DFT results

We ran transition-state theory on PBEsol on isolated Mo(ads) at step B (triangular microfacet) of Ru(0001) (remark: the same calculation in r2SCAN+rVV10 missed its lab check on barriers; the prefactor is assumed, and may be tenfold off) and found that its single-path rate of adatom descent at the step via atomic exchange at 25 °C is 2200 s⁻¹, its single-path rate of adatom descent at the step via atomic exchange at 100 °C is 150000 s⁻¹, its single-path rate of adatom descent at the step via atomic exchange at 250 °C is 1.9e+07 s⁻¹ and its single-path rate of adatom descent at the step via atomic exchange at 400 °C is 2.8e+08 s⁻¹.
We ran r2SCAN+rVV10 on SiH(NMe2)3 adsorbed on bare anatase TiO2(101) (non-dissociative adsorption, θ = 0.86 nm⁻²) (remark: at best metastable, as a reacted form is lower in r2SCAN+rVV10) and found that its min. d(N–Ti), adsorbate N to surface Ti is 2.39 Å, its largest-magnitude change in Si-N bond length on adsorption (signed) is 0.095 Å, its largest-magnitude change in C-N bond length on adsorption (signed) is 0.045 Å and its largest-magnitude change in C-H bond length on adsorption (signed) is -0.012 Å.